DFT results

With rev-vdW-DF2, we obtain for an ordered monolayer of the phosphonic acid C6H6F9O3P (R-PO(OH)2 → RPO3H* + ½ H2, R = 1H,1H,2H,2H-perfluorohexyl) on bare Ag(111) (remark: not checked against measurements; a small difference, which magnifies errors) a differential reaction energy per molecule from 2.32 to 2.78 molecules/nm² (negative = favorable) of -1.5 eV and a differential reaction energy per molecule from 2.78 to 3.47 molecules/nm² (negative = favorable) of -1.5 eV.

With PBE0-D3(BJ)/SMD//B3LYP-D4, we obtain for the aqueous oxidation of the Si-H bond of Si-H on the dimer of a nine-atom cage cut from Si(100) and capped with H (a cluster model of silicon) by peracetic acid (3 extra explicit waters, c(etchant) = 1 mol/L, oxidation in one step) (remark: this method missed its lab check; the change with temperature is unreliable; another saddle is lower in this method) a decadic logarithm of the Eyring–Polanyi rate per bond in s⁻¹ at 80 °C with etchant at 1 mol dm⁻³ of -5.9.

Calculations on the aluminum-carbon pair (Al_Si–C_O) in low quartz (SiO2) (lowest formation energy configuration for each q) with hybrid DFT (HSE06) (remark: depends on the cell's size; not checked against measurements) yield a lowest diagonal component of the elastic dipole tensor in its principal axes, for charge state +1 and a Fermi level at the valence band edge (positive if it swells the crystal) of -20.7 eV, a second-largest principal value of the elastic dipole tensor Pij at q = +1 with the Fermi level at the valence band edge (positive sign for expansion) of 5.7 eV and a highest elastic dipole principal value for the defect with charge +1, Fermi level at the top of the valence band (expansion positive) of 11.7 eV.

Calculations on the carbon-vacancy pair (C_Si–v_N) in β-Si3N4 (#176) (on N bonded to 3 Si at 1.74 Å on average, magnetization 1 μB per cell at charge 0 and 0 μB per cell at charge -1, not the lowest-energy form at charge 0) with DFT (r2SCAN) yield a mass-weighted atomic displacement between the relaxed 0 and -1 charge states of 1.23 amu^½ Å and a largest atom displacement on changing charge state, 0/-1 of 0.25 Å.